When the (11-26) surface of Zr3N2 (space group R-3c) is calculated with DFT-r2SCAN, the surface formation energy is 2.18 J m⁻².
We ran r²SCAN+rVV10 on InSbSe (space group No. 156) and found that its calculated smallest direct band-gap energy E_g,dir is 0.12 eV.
When Sc₃RuC₄ (space group No. 71) is calculated with DFT-PBEsol, the E_form is -0.54 eV per atom.
We ran DFT-r2SCAN on GeSi2N4 (space group P21/m) and found that its shear modulus μ is 114 GPa and its Young's modulus E is 294 GPa.
We ran DFT-r2SCAN on BaMn₄O₈ (space group No. 87) and found that its magnetization M is 0.00 μB/atom.
When HfCoGa (space group No. 189) is calculated with DFT-r2SCAN, the shear modulus μ is 80 GPa and the Young's modulus E is 205 GPa.
We ran DFT-r2SCAN on Co₃Ni₂BeGe₃ (space group No. 194) and found that its maximum local magnetic moment is 1.04 μB, its magnetization is 0.28 T, its magnitude of the spin polarisation P at the Fermi energy is 6 % and its magnetic energy difference ΔE = E_other − E_FM (lowest-energy other order) is 21 meV per magnetic atom.
When K₄WO₅ (space group No. 79) is calculated with DFT-r2SCAN, the mean atomic volume is 17.6 Å^3/atom.